## AgCl6ReTl (space group P-31c)
r2SCAN+rVV10 results
nearest neighbours (Re–Cl): 2.36 Å
nearest neighbours (Ag–Cl): 2.74 Å
nearest neighbours (Tl–Cl): 3.11 Å

## N2OSrW (space group Pmc21)
r²SCAN results
nearest neighbours (W–N): 1.80 Å
nearest neighbours (W–O): 1.91 Å
nearest neighbours (Sr–O): 2.57 Å

## ClCuF4 (space group P2/c)
r2SCAN+rVV10 results
nearest neighbours (Cl–F): 1.85 Å
nearest neighbours (Cu–F): 1.89 Å

## Ag2Cl6Mo (space group P-1)
r2SCAN+U+rVV10 results
nearest neighbours (Mo–Cl): 2.38 Å
nearest neighbours (Ag–Cl): 2.54 Å

## Bi2MgO6Rh (space group P21/c)
r²SCAN results
nearest neighbours (Rh–O): 2.00 Å
nearest neighbours (Mg–O): 2.07 Å
nearest neighbours (Bi–O): 2.28 Å

## Ag4Sc3Si4 (space group Immm)
r²SCAN results
nearest neighbours (Si–Si): 2.41 Å
nearest neighbours (Ag–Si): 2.47 Å
nearest neighbours (Sc–Si): 2.90 Å

## La10NiSb5 (space group Pmc21)
r2SCAN+rVV10 results
nearest neighbours (La–Ni): 2.78 Å
nearest neighbours (La–Sb): 3.13 Å

## Au7Pd4 (space group P-1)
r²SCAN results
nearest neighbours (Au–Au): 2.82 Å
nearest neighbours (Pd–Au): 2.83 Å

## NpO8S2 (space group C2/m)
r²SCAN results
nearest neighbours (S–O): 1.46 Å
nearest neighbours (Np–O): 2.30 Å

## Br8RbTl2U (space group P2/m)
r2SCAN+rVV10 results
nearest neighbours (U–Br): 2.66 Å
nearest neighbours (Tl–Br): 3.04 Å
nearest neighbours (Rb–Br): 3.47 Å

## C11H8FNO (space group P-1)
r2SCAN+rVV10 results
nearest neighbours (H–N): 1.02 Å
nearest neighbours (C–H): 1.08 Å
nearest neighbours (C–O): 1.24 Å
nearest neighbours (C–N): 1.34 Å
nearest neighbours (C–F): 1.35 Å
nearest neighbours (C–C): 1.38 Å

## Br8CaMnSn2 (space group P2/m)
r2SCAN+U+rVV10 results
nearest neighbours (Mn–Br): 2.70 Å
nearest neighbours (Ca–Br): 2.88 Å
nearest neighbours (Sn–Br): 2.95 Å

## C15H16ClCuN3O2 (space group P-1)
r2SCAN+rVV10 results
nearest neighbours (Cu–Cl): 2.23 Å

## Ge2NiY (space group Immm)
r²SCAN results
nearest neighbours (Ni–Ge): 2.34 Å
nearest neighbours (Y–Ge): 2.90 Å
nearest neighbours (Y–Ni): 3.10 Å

## Hf2MnRh (space group P4/mmm)
r²SCAN results
nearest neighbours (Hf–Mn): 2.72 Å
nearest neighbours (Hf–Rh): 2.81 Å

## Ag2PtSr8 (space group C2/m)
r²SCAN results
nearest neighbours (Sr–Pt): 2.96 Å
nearest neighbours (Sr–Ag): 3.23 Å